Computed values

Task: estimate the PBEsol result for Ag1 Cd2 Y3 [P4/mmm, no. 123].
Answer: bulk modulus K 67 GPa

Task: estimate the MACE-MPA-0 (machine-learned potential) result for Cr3 Ga2 Mn1 [P4mm, no. 99].
Answer: bulk modulus K 132 GPa

Q: What does PBEsol give for Br3 Cd3 Sb1 [Pm, no. 6]?
A: The bulk modulus K is 12 GPa.

Q: What does MACE-MPA-0 (machine-learned potential) give for Ba2FeInO6 [Fm-3m] (remark: not the ground state)?
A: The bulk modulus K is 111 GPa.

Task: estimate the PET-OMAD-S+D3(BJ) (machine-learned potential) result for ordered In0.5Ga0.5S [Cm, no. 8] (remark: doubtful: it relaxed to a cell whose proportions differ from the given one's by over 8%).
Answer: bulk modulus K 50 GPa

Q: What does r2SCAN give for NbFeCoSi [F-43m]?
A: The bulk modulus K is 234 GPa.

Task: estimate the PET-OMat-S (machine-learned potential) result for Cu2 Ru1 Sc3 [P4/mmm, no. 123].
Answer: bulk modulus K 100 GPa

Q: What does HSE06 give for Au1 Lu1 O2 [P63/mmc, no. 194]?
A: The bulk modulus K is 130 GPa.

Task: estimate the PBEsol result for Pt1 Se1 Sr2 [P4/mmm, no. 123].
Answer: bulk modulus K 47 GPa

Task: estimate the SG4 result for Ca2 Mg1 O3 [P-3m1, no. 164].
Answer: bulk modulus K 124 GPa

Q: What does PBEsol give for Ta1 V10 Zr1 [C2/m, no. 12]?
A: The bulk modulus K is 177 GPa.

Q: What does MACE-MPA-0 (machine-learned potential) give for In1 O3 Sb1 [R3m, no. 160]?
A: The bulk modulus K is 64 GPa.

Task: estimate the PET-MAD-S 1.6 (machine-learned potential) result for La4 Pd3 Pt3 Y2 [I4/mmm, no. 139].
Answer: bulk modulus K 87 GPa

Task: estimate the PBEsol result for Ga1 Hg2 Y3 [P4/mmm, no. 123].
Answer: bulk modulus K 73 GPa

Task: estimate the BEEF-vdW result for Cu1 Ir3 [P4/mmm, no. 123].
Answer: bulk modulus K 252 GPa

Task: estimate the PET-MAD-S 1.6 (machine-learned potential) result for Ge2 Nb1 V2 W1 [P4mm, no. 99] (remark: doubtful: the cell is unstable against strain in DFT).
Answer: bulk modulus K 193 GPa